- Pr24Mg7In in P4/mmm: r2SCAN meta-GGA E_f -0.07 eV atom⁻¹
- TaNbC in P3m1: revTPSS E_f -0.62 eV atom⁻¹
- Hf27Zr26TaN54 in P-1: r2SCAN meta-GGA E_f -1.90 eV atom⁻¹
- CuAu5Si in P4/mmm: r2SCAN meta-GGA E_f 0.01 eV atom⁻¹
- C14 YRu2: DFT (PBEsol) E_f -0.28 eV atom⁻¹
- CrPt2 in Cmmm: r2SCAN meta-GGA E_f -0.39 eV atom⁻¹
- triplite-type Co2(PO4)F: r2SCAN+U E_f -2.12 eV atom⁻¹
- MgHgSeS in R3m: r2SCAN+rVV10 E_f -0.88 eV atom⁻¹
- Co2Pt in I4/mmm: r2SCAN meta-GGA E_f -0.06 eV atom⁻¹
- RbSnBr3 in Pnma: rev-vdW-DF2 E_f -1.24 eV atom⁻¹
- Ca4AuCd3 in Pmm2: r2SCAN meta-GGA E_f -0.45 eV atom⁻¹
- LaNi5As3 in Cmcm: r2SCAN meta-GGA E_f -0.63 eV atom⁻¹
- Ca3Au2Bi2 in Cmmm: r2SCAN+rVV10 E_f -0.86 eV atom⁻¹
- Cu8Hg4PdGe3Te8S8 in Imm2: r2SCAN meta-GGA E_f -0.20 eV atom⁻¹
- Mg17CdAl11 in Cm: r2SCAN meta-GGA E_f -0.02 eV atom⁻¹
- Cu3Ga2(SeO3)6 in P21/c: r2SCAN meta-GGA E_f -1.02 eV atom⁻¹
- rhombohedral Sb2Te3 in R-3m: r2SCAN meta-GGA E_f -0.13 eV atom⁻¹; vs experiment: formation enthalpy = -56.49 kJ/mol, or -0.1171 eV/atom (273 K, metal solution calorimetry)
- Nb7Ru6B8 in P6/m: r2SCAN meta-GGA E_f -0.67 eV atom⁻¹
- Ca2PtTiO6 in P21/c: r2SCAN meta-GGA E_f -2.60 eV atom⁻¹
- Bi2SeS2 in Pnma: r2SCAN+rVV10 E_f -0.44 eV atom⁻¹
- Sr2Zn5Ga3 in P-4m2: r2SCAN meta-GGA E_f -0.35 eV atom⁻¹
- Sb2AsTe2 in C2/m: r2SCAN+D4 E_f -0.05 eV atom⁻¹
- Zn3Bi4Sb2 in P-1: DFT (PBEsol) E_f 0.11 eV atom⁻¹
- Sc7Rh2Te2 in Imm2: r2SCAN meta-GGA E_f -0.90 eV atom⁻¹